1. wurtzite InN (P6_3mc), Si_{In}, charge +1, no free-carrier scattering, 1e20 defects/cm³, 300 K, relaxation-time approximation: r²SCAN + T-matrix and Boltzmann transport (remark: this method missed its lab check on dopants that give free carriers; the defect's scattering is probably a little low) phonon frequency f_50 at 50% of the accumulated κ_ph 1.6 THz, phonon MFP Λ at κ_cum/κ_L = 50% 410 nm
2. rutile SnO2, Ni_{i}, charge +2, 2 unpaired electrons, no free-carrier scattering, 1e20 defects/cm³, 300 K, relaxation-time approximation: HSE06 (partly with r²SCAN force constants) + T-matrix and Boltzmann transport (remark: the same calculation in r2SCAN missed its lab check on dopants that give free carriers; the defect's scattering is probably a little low; leaves out scattering by the defect's spin or reorientation) phonon frequency f_50 at 50% of the accumulated κ_ph 2.4 THz, phonon MFP Λ at κ_cum/κ_L = 50% 92 nm
3. monoclinic HfO2 (P2_1/c), As_{Hf}, charge +1, no free-carrier scattering, 1e20 defects/cm³, 300 K, relaxation-time approximation: HSE06 (partly with r²SCAN force constants) + T-matrix and Boltzmann transport (remark: the same calculation in r2SCAN missed its lab check on dopants that give free carriers; the defect's scattering is probably a little low; the host's anharmonic force constants fit less well than usual) phonon frequency f_50 at 50% of the accumulated κ_ph 2.1 THz, phonon MFP Λ at κ_cum/κ_L = 50% 41 nm
4. zinc-blende GaSb, Er_{Ga}, neutral, Er relaxed off the site, like an interstitial beside a vacancy, 1e20 defects/cm³, 300 K, relaxation-time approximation: PBEsol (partly with r²SCAN force constants) + T-matrix and Boltzmann transport (remark: the same calculation in r2SCAN missed its lab check; from a small supercell, whose images affect the defect strongly; the host's gap nearly or wholly closes in this functional) phonon frequency f_50 at 50% of the accumulated κ_ph 0.70 THz, phonon MFP Λ at κ_cum/κ_L = 50% 540 nm
5. 4H-SiC, Mo_{Si}, 4H polytype, quasi-cubic (k) Si site, charge +1, 1 unpaired electron, no free-carrier scattering, 1e20 defects/cm³, 300 K, relaxation-time approximation: r²SCAN + T-matrix and Boltzmann transport (remark: this method missed its lab check on dopants that give free carriers; the defect's scattering is probably a little low; leaves out scattering by the defect's spin or reorientation; rough, as its electronic state depends on the k-points) phonon frequency f_50 at 50% of the accumulated κ_ph 2.4 THz, phonon MFP Λ at κ_cum/κ_L = 50% 1500 nm
6. monoclinic Ga2O3, Mn_{Ga}, octahedral Ga site, neutral, 4 unpaired electrons, 1e20 defects/cm³, 300 K, relaxation-time approximation: PBEsol (partly with r²SCAN force constants) + T-matrix and Boltzmann transport (remark: the same calculation in r2SCAN missed its lab check; leaves out scattering by the defect's spin or reorientation) phonon frequency f_50 at 50% of the accumulated κ_ph 2.2 THz, phonon MFP Λ at κ_cum/κ_L = 50% 73 nm
7. zinc-blende GeSi (F-43m), Ir on Si's site, ordered model, charge +1, no free-carrier scattering, 1e20 defects/cm³, 300 K, relaxation-time approximation: PBEsol (partly with r²SCAN force constants) + T-matrix and Boltzmann transport (remark: the same calculation in r2SCAN missed its lab check on dopants that give free carriers; from a small supercell, whose images affect the defect strongly; the real, disordered material conducts heat much less well) phonon frequency f_50 at 50% of the accumulated κ_ph 1.3 THz, phonon MFP Λ at κ_cum/κ_L = 50% 210 nm
8. wurtzite ZnO, Na_{i}, charge +1, no free-carrier scattering, 1e20 defects/cm³, 300 K, relaxation-time approximation: HSE06 (partly with r²SCAN force constants) + T-matrix and Boltzmann transport (remark: the same calculation in r2SCAN missed its lab check on dopants that give free carriers; the defect's scattering is probably a little low) phonon frequency f_50 at 50% of the accumulated κ_ph 1.7 THz, phonon MFP Λ at κ_cum/κ_L = 50% 210 nm